Calculated properties

We ran LDA on R-stacked bilayer H-MoTe2 along the AbA BcB → AbA CaC sliding path (4 GPa pressure applied perpendicular to the layers, first letter is the lowest site, anion sites in capitals) (remark: not checked against measurements) and found that its single-layer 2D elastic constant C11 is 96.5 N/m and its single-layer 2D elastic constant C12 is 20.2 N/m.
We ran r2SCAN+rVV10 on parallel-stacked bilayer InSe switched from AbbA BccB to AbbA CaaC by interlayer sliding (8 GPa pressure applied perpendicular to the layers, first letter is the lowest site, anion sites in capitals) (remark: not checked against measurements) and found that its single-layer 2D elastic constant C11 is 59.9 N/m and its single-layer 2D elastic constant C12 is 17.5 N/m.